{"compound": "the reaction MoO2Br2(g) + 3 SiH4(g) → Mo(s) + SiBr2(g) + 2 SiO(g) + 6 H2(g)", "method": "CCSD(T) with measured sublimation enthalpies", "reaction enthalpy at 298 K [eV]": 1.99}
{"compound": "reaction Ru(tmm)(CO)3(g) + 1/4 chd(g) → Ru(s) + 2/3 C6H6(g) + CH3CCH(g) + 3/2 CO2(g)", "system": "chd: 1,3-cyclohexadiene, tmm: trimethylenemethane", "method": "ωB97M(2) with measured sublimation enthalpies", "remark": "the same calculation in ωB97M-V missed its lab check", "reaction enthalpy at 298 K [eV]": 0.55}
{"compound": "reaction Ir(C2H4)2Cp(g) + 125/12 O2(g) → Ir(s) + 9 CO2(g) + 11/3 H2(g) + 17/6 H2O(g)", "method": "ωB97M(2) with measured sublimation enthalpies", "remark": "the same calculation in ωB97M-V missed its lab check", "reaction enthalpy at 298 K [eV]": -44.64}
{"compound": "reaction Rh(CH2CHCHCH2)Cp(g) + 9 NH3(g) → Rh(s) + 9 HCN(g) + 29/2 H2(g)", "method": "ωB97M(2) with measured sublimation enthalpies", "remark": "the same calculation in ωB97M-V missed its lab check", "reaction enthalpy at 298 K [eV]": 14.65}